- Y2InAs (Cmcm): r2SCAN+rVV10 shortest Y–As distance 2.78 Å, d_NN(In–In) 2.89 Å